Be3Cd2Zn2Te7 in R3m was studied in GGA-PBEsol, where its hole conductivity effective mass (directional harmonic mean) equals 0.339 m₀, its Voigt–Reuss–Hill shear modulus equals 23.98 GPa, its E_VRH equals 61.99 GPa, its c11 equals 81.38 GPa and its c12 equals 31.01 GPa. Zr3Pd4Bi2As2 in I-42m was studied in HISS, where its hole conductivity effective mass (directional harmonic mean) equals 0.331 m₀ and its energy relative to the composition-weighted average of Zr3Pd4As4 and Zr3Pd4Bi4 in their I-42m forms equals 42.87 meV per atom. orthorhombic Mg2SbAsO6 in Cmcm, no. 63 was studied in GGA-PBEsol, where its hole conductivity effective mass (directional harmonic mean) equals 2.506 m₀ and its Γ-point frequency of the computational cell's topmost phonon branch equals 932.0 1/cm. orthorhombic BaPbHf2O6 in Imm2, no. 44 was studied in r²SCAN (remark: doubtful), where its hole conductivity effective mass (directional harmonic mean) equals 1.143 m₀. rhombohedral CsK2Au3Bi2 in R-3m, no. 166 was studied in GGA-PBEsol, where its hole conductivity effective mass (directional harmonic mean) equals 0.276 m₀, its Voigt–Reuss–Hill shear modulus equals 11.03 GPa, its E_VRH equals 28.10 GPa, its c11 equals 32.59 GPa and its c12 equals 13.87 GPa. Within DFT-LDA, hexagonal MgPbSSe in P-6m2, no. 187 is found to have a hole conductivity effective mass (directional harmonic mean) of 0.288 m₀, a Voigt–Reuss–Hill shear modulus of 28.18 GPa, an E_VRH of 73.96 GPa, a c11 of 91.60 GPa and a c12 of 47.62 GPa. tetragonal CaZn4Te5 in I-4m2, no. 119 was studied in SCAN, where its hole conductivity effective mass (directional harmonic mean) equals 0.606 m₀. Within rMS-RPBEl, BaHfAs2O8 in P-3 is found to have a hole conductivity effective mass (directional harmonic mean) of 2.085 m₀. Within HSEsol+SOC, monoclinic ordered CuAl0.5Ga0.5SeTe in C2, no. 5 is found to have a hole conductivity effective mass (directional harmonic mean) of 0.242 m₀, a Voigt–Reuss–Hill shear modulus of 29.16 GPa, an E_VRH of 75.93 GPa, a Γ-point frequency of the computational cell's topmost phonon branch of 342.6 1/cm, an energy relative to the composition-weighted average of CuAlSeTe and CuGaSeTe in their I212121 forms of 0.750 meV per atom and a Hill-averaged Poisson ratio of 0.302. KYF4 in P4/mmm was studied in r²SCAN (remark: doubtful), where its hole conductivity effective mass (directional harmonic mean) equals 2.484 m₀. Ba2SrCaTa2O9 in P-3m1 was studied in r2SCAN+D3(BJ), where its hole conductivity effective mass (directional harmonic mean) equals 1.457 m₀ and its Γ-point frequency of the computational cell's topmost phonon branch equals 856.5 1/cm. monoclinic CsInI2 in C2/c, no. 15 was studied in r²SCAN, where its hole conductivity effective mass (directional harmonic mean) equals 0.725 m₀. Within DFT-LDA, SrSnTeO6 in P312 is found to have a hole conductivity effective mass (directional harmonic mean) of 4.000 m₀. Within GLLB-SC, Ca2MgS3 in P-3m1 is found to have a hole conductivity effective mass (directional harmonic mean) of 0.645 m₀. Within rMGGAC, tetragonal Rb4TeHI in I4mm, no. 107 (remark: doubtful) is found to have a hole conductivity effective mass (directional harmonic mean) of 1.604 m₀. Within r²SCAN, monoclinic Sc2HfO5 in C2/c, no. 15 (remark: doubtful) is found to have a hole conductivity effective mass (directional harmonic mean) of 2.149 m₀. triclinic ScBr2Cl in P1, no. 1 was studied in rVV10, where its hole conductivity effective mass (directional harmonic mean) equals 1.033 m₀, its Voigt–Reuss–Hill shear modulus equals 9.08 GPa, its E_VRH equals 23.09 GPa, its Γ-point frequency of the computational cell's topmost phonon branch equals 314.5 1/cm, its energy relative to the composition-weighted average of ScBr3 and ScCl3 in their R-3 forms equals 3.634 meV per atom and its Hill-averaged Poisson ratio equals 0.272. tetragonal ordered Mg0.5Hg0.25Zn0.25S in P-4m2, no. 115 was studied in r²SCAN, where its hole conductivity effective mass (directional harmonic mean) equals 0.582 m₀. Within r²SCAN, Cs2SrF4 in I4/mmm (remark: doubtful) is found to have a hole conductivity effective mass (directional harmonic mean) of 4.706 m₀. trigonal HgB2C8N8 in P-3m1, no. 164 was studied in PBEsol+D3(BJ) (remark: doubtful), where its hole conductivity effective mass (directional harmonic mean) equals 4.311 m₀. tetragonal ordered BaSe0.75Te0.25 in I4/mmm, no. 139 was studied in r²SCAN, where its hole conductivity effective mass (directional harmonic mean) equals 0.498 m₀. Within BLYP+D3(BJ), ZnSiN2 in R3m is found to have a hole conductivity effective mass (directional harmonic mean) of 0.658 m₀. Within mBJ, TlInTeS4 in I-4 is found to have a hole conductivity effective mass (directional harmonic mean) of 2.341 m₀. ZnAu2F8 in C2/m was studied in BEEF-vdW (remark: doubtful), where its hole conductivity effective mass (directional harmonic mean) equals 4.344 m₀.